Simulation summary

We ran AM05 on Li substituting for Zn in Zn3N2 in Ia-3 (1 in 24) (remark: doubtful: it includes the strain energy of another functional's geometry) and found that its ΔE_sub is -0.41 eV. When Sb substituting for Ge (Sb_Ge) in zirconium tantalum germanide Zr5TaGe4 in P4/m (substituted fraction x = 1/12) is calculated with r2SCAN+SOC, the density of states N(E) averaged over approximately EF ± 0.4 eV is 0.580 states/eV per atom. When a (110) slab of tantalum molybdenum nitride TaMoN in P4/nmm (10.8-Å-thick slab) is calculated with HSE12s (remark: doubtful: it includes the strain energy of another functional's geometry), the surface energy is 2.68 J/m2. When InPS2Se2 in C2 is calculated with DFT (LDA), the orientationally averaged effective hole mass (harmonic average) is 0.625 m0. We ran hybrid DFT (HSE06) on a slab cut parallel to the (11-20) plane of magnesium zinc phosphide MgZn2P2 (thickness t ≈ 8 Å (ordered-cell indices), Be substitution at the outermost Zn sites) and found that its computed Eg^dir is 1.915 eV. When a (110) slab of Nb-Ir compound Nb8Ir in I4/mmm (6.8-Å-thick slab) is calculated with hybrid DFT (HSE06), the computed band-gap energy is 0.00 eV. We ran PBEsol+SOC on vanadium substituting for Ca in calcium tin oxide Ca2SnO4 in Pbam (substituted fraction x = 1/8) and found that its M_tot per cell is 2.937 μ_B, its maximum atom-resolved spin moment is 2.478 μ_B and its maximum absolute site-resolved orbital moment m_orb is 0.049 μ_B. We ran hybrid DFT (HSE06) on the zirconium cobalt arsenide Zr6CoAs2 in P31m and found that its density of states N(E) averaged over approximately EF ± 0.4 eV is 0.611 states/eV per atom. We ran HSEsol on Si substituting for Sb (Si_Sb) (next to 2 Sb and 4 Sn) in tin antimonide SnSb3 in Pmm2 (substituted fraction x = 1/24) (remark: doubtful: the cells may differ in a second way, such as a distortion that only some of them made, so their differences needn't come from the stated change) and found that its density of states N(E) averaged over approximately EF ± 0.4 eV is 0.374 states/eV per atom. We ran HSEsol on the (100) surface of Y2S2Se in Immm (12.0 Å film) and found that its CBM depth below vacuum is 3.02 eV. We ran hybrid DFT (HSE06) on the magnesium yttrium nitride MgY3N in Pm-3m and found that its density of states N(E) averaged over approximately EF ± 0.4 eV is 0.683 states/eV per atom. When Pd substituting for Pt in Y4Rh3Pt in P4/mmm (1 in 4) is calculated with hybrid DFT (HSE06), the density of states N(E) averaged over approximately EF ± 0.4 eV is 0.406 states/eV per atom. When a neutral Al-on-Sb antisite (next to 3 Al and 1 In) in In3Al4As5Sb2 in Cm (42-atom cell, from the pure elements) is calculated with DFT (LDA) (remark: doubtful: it includes the strain energy of another functional's geometry), the defect formation energy is 2.29 eV. When the (110) surface of MgGa2 in I4/mmm (10.7 Å film) is calculated with DFT (PBEsol), the density of states N(E) averaged over approximately EF ± 0.2 eV is 0.421 states/eV per atom. When a (001) slab of niobium platinum silicide NbPtSi in Pnma (3.7-Å-thick slab) is calculated with DFT (PBEsol), the surface energy is 2.32 J/m2. We ran DFT (r2SCAN) on Hf substituting for La (Hf_La) in La-Pd-Ga-Al compound La2Pd4GaAl3 in C222 (substituted fraction x = 1/6) (remark: doubtful: the cells may differ in a second way, such as a distortion that only some of them made, so their differences needn't come from the stated change) and found that its density of states N(E) averaged over approximately EF ± 0.4 eV is 0.633 states/eV per atom. When a (001) film of Tl2ZrBr6 (about 12 Å thick (on the ordered crystal's own axes)) is calculated with TM, the computed Eg^dir is 2.660 eV. We ran DFT (PBEsol) on Sr2CuGe2 in C2/m and found that its ΘD (elastic) is 266.1 K. In experiments on CdO (Fm-3m), the optical gap is 2.3 eV. We ran DFT (PBEsol) on the cadmium oxide CdO in I4/m and found that its computed maximum gap around the Fermi energy is 0.261 eV and its computed gap between the highest occupied and lowest unoccupied levels is 0.261 eV. When Pt substituting for Sc in delafossite ScCuO2 in R-3m (1 in 7) is calculated with PBEsol+U, the M_tot per cell is 1 μ_B and the maximum atom-resolved spin moment is 0.509 μ_B. We ran DFT (PBEsol) on a neutral missing P atom (V_P) (next to 3 Mo and 3 Ta) in tantalum tungsten molybdenum phosphide Ta2WMoP4 in P-6m2 (32 atoms per supercell) and found that its density of states N(E) averaged over approximately EF ± 0.4 eV is 0.472 states/eV per atom. When Al substituting for Cd (Al_Cd) in copper cadmium oxide Cu2CdO4 in I4_1/a (substituted fraction x = 1/4) is calculated with WC (remark: doubtful: it includes the strain energy of another functional's geometry), the ΔE_sub is -3.52 eV. When the platinum boride Pt3B2 in R-3c is calculated with DFT (PBEsol), the density of states N(E) averaged over approximately EF ± 0.4 eV is 0.151 states/eV per atom. We ran DFT (r2SCAN) on Cd substituting for Al (Cd_Al) in GaAlS2Se in Cm (substituted fraction x = 1/6) and found that its ΔE_sub is 2.12 eV.